DFT results

Fe2 Mn5 (space group C2/c), (001) surface, 6.2 Å film / PET-OMat-S (machine-learned potential) / surface energy σ 2.98 J/m^2
Al1 Sn4 (space group Ccce), (001) surface, 13.2 Å film / DFT-r2SCAN (remark: doubtful) / electronic density of states near the Fermi level (within about 0.2 eV) 0.449 states/eV per atom
Ga4 In2 P5 Sb1 (space group Cm), Pb dopant on a Ga site (PbGa) (site 4 of 4), 1 in 12 / WC / calculated HOMO-LUMO gap 0.000 eV
Mg1 Te6 Zn5 (space group P3m1), Sb dopant on a Te site (SbTe) (site 5 of 6), 1 in 18 / mTASK (remark: doubtful) / total magnetic moment per cell 0.435 μ_B / largest atomic spin magnetic moment 0.080 μ_B
O1 Rb2 S2 Zn2 (space group C2/m), neutral S interstitial (S_i), 28-atom cell / HISS / calculated width of the largest electronic gap close to E_F 3.090 eV / calculated HOMO-LUMO gap 3.090 eV
Co2 Fe1 Ni1 (space group Pmm2) / PBEsol+DMFT / largest paramagnetic-state d-shell local moment at long times 1.760 μ_B / largest instantaneous d-shell magnetic moment 2.364 μ_B
Sb4O7 (space group P-1) / DFT-HSE06 / absorption edge at α = 10 μm⁻¹ 4.167 eV / reflectance (589 nm) 14.32 % / optical constant n at 589 nm 2.218 / extinction coefficient κ (λ = 589 nm) 0.000 / optical constant n at 193 nm 2.357 / extinction coefficient κ (λ = 193 nm) 1.176
Al1 Cr1 (space group Imma), (110) surface, 6.1 Å film / DFT-PBEsol (remark: doubtful) / electronic density of states near the Fermi level (within about 0.2 eV) 0.651 states/eV per atom / spin polarization near the Fermi level 1.63 % / largest atomic spin magnetic moment 2.091 μ_B
ordered GaSb0.5As0.5 (space group Cmmm) / DFT-r2SCAN / average distance from Sb to its 4 nearest neighbors 2.645 Å
Fe1 H3 Na1 (space group P6_3/mmc), (11-20) surface, 5.0 Å film / DFT-r2SCAN / electronic density of states near the Fermi level (within about 0.2 eV) 0.216 states/eV per atom / spin polarization near the Fermi level -47.21 % / largest atomic spin magnetic moment 1.990 μ_B
ordered Zr0.8Ti0.2C (space group I4/mmm), (110) surface, 4.6 Å film / DFT-r2SCAN / electronic density of states near the Fermi level (within about 0.2 eV) 0.093 states/eV per atom
CsReCl6 (space group R-3), (11-20) surface, 9.3 Å film / DFT (LDA) (remark: doubtful: it includes the strain energy of another functional's geometry) / surface energy σ 0.15 J/m^2
Pt1 S3 Se5 Sn3 (space group P3m1), Zr dopant on a Pt site (ZrPt), 1 in 4 / optB86b-vdW (remark: doubtful: it includes the strain energy of another functional's geometry) / substitution energy -2.54 eV
aluminum selenide (space group Imm2), (110) surface, 7.3 Å film / DFT-HSE06 / ionization potential 6.91 eV
Cu1 P4, thin (010)-oriented layer, about 7 Å thick, with Sb for the outermost P / DFT-PBEsol / average distance from each atom to its closest neighbor 2.307 Å / out-of-plane distance between the outermost atoms 7.253 Å / nearest-neighbor distance between a substituted site and the rest of the film 2.535 Å
Au4 Cu1 (space group I4/mmm), (101) surface, 11.3 Å film / DFT-PBEsol / electronic density of states near the Fermi level (within about 0.2 eV) 0.303 states/eV per atom